Computed values

[DFT (r2SCAN)] oxygen-vacancy–nitrogen complex near the interface of Al2O3-capped cation-terminated In0.5Ga0.5As(001), 0.1 Å beneath interface 1 in In0.5Ga0.5As, upper cation-terminated (001) In0.5Ga0.5As–Al2O3 interface (remark: one site in one model; one charge is only metastable; includes a wider rearrangement of the stack; the same calculation in HSE06 missed its lab check): E(+1/0) − EV, with EV of In0.5Ga0.5As = 0.29 eV, E(+1/-1) − EV, with EV of In0.5Ga0.5As = 0.20 eV